Computed values

At the PBEsol ΔSCF on r2SCAN+rVV10 geometries level, an S atom (in CH3O2S; bonded to 2 O and C, and to Ru of the surface) of reacted MeSO3H (split into CH3O2S (on Ru) and OH (on Ru)) on adsorbate-free Ru(0001) (adsorbate coverage of 0.99 per nm²) (remark: not checked against measurements; other products may be lower) shows a core-level S 2p3/2 binding-energy shift (relative to S bonded to 3 O and C in gaseous MeSO3H, after adding the adsorbate-free surface's work function) of -3.27 eV.